r2SCAN+rVV10 shifted to the HSE06 gap run on PuRb2Br4Cl2 [No. 12] finished: refractive index at 589 nm (at 33° from a) = 1.88, refractive index at 589 nm (at 4° from b) = 1.95, refractive index at 589 nm (at 27° from c) = 1.97
r2SCAN+rVV10 shifted to the HSE06 gap run on KYMnSe3 [Cmcm] finished: refractive index at 589 nm (along a) = 2.51, refractive index at 589 nm (along b) = 2.29, refractive index at 589 nm (along c) = 2.55
r2SCAN+rVV10 shifted to the HSE06 gap run on titanium disulphide [No. 194] finished: refractive index at 589 nm (across c) = 4.21, refractive index at 589 nm (along c) = 3.22 [experimental value: TiS2 (P-3m1): refractive index = 3.79 (at 589 nm, only one index listed)]
r2SCAN shifted to the HSE06 gap run on Cu2PbF6 [No. 12] finished: refractive index at 589 nm (at 25° from a) = 1.57, refractive index at 589 nm (at 29° from c) = 1.62, refractive index at 589 nm (along b) = 1.64
r2SCAN+rVV10 shifted to the HSE06 gap run on Cu2Se3O6 [No. 2] finished: refractive index at 589 nm (at 36° from c) = 1.94, refractive index at 589 nm (nearly perpendicular to the ac plane) = 2.46, refractive index at 589 nm (at 35° from a) = 2.72
r2SCAN+rVV10 shifted to the HSE06 gap run on NpNa2KI6 [No. 146] finished: refractive index at 589 nm (across c) = 1.84, refractive index at 589 nm (along c) = 1.87
r2SCAN shifted to the HSE06 gap run on CsOsTeO6 [Imma] finished: refractive index at 589 nm (along a) = 3.90, refractive index at 589 nm (along b) = 2.15, refractive index at 589 nm (along c) = 2.41
r2SCAN+rVV10 shifted to the HSE06 gap run on C22H32CdN12O10 [No. 2] finished: refractive index at 589 nm (at 28° from c) = 1.50, refractive index at 589 nm (at 45° from a) = 1.88, refractive index at 589 nm (another way at 45° from a) = 1.97